crystal  system  functional  ⁷³Ge quadrupolar coupling constant [MHz]  ∫(ρ↑ − ρ↓) dV over the atom's Voronoi cell [electrons]
tetragonal germanium(IV) oxide  vacancy-vacancy pair (V_O–V_O), charge +1, spin 1/2, about C2h symmetry, nucleus: Ge with 4 O at 1.86 to 1.97 Å, with the most spin, mean of 2 alike  DD-PBE0 on HSE06 geometries  57.7  0.266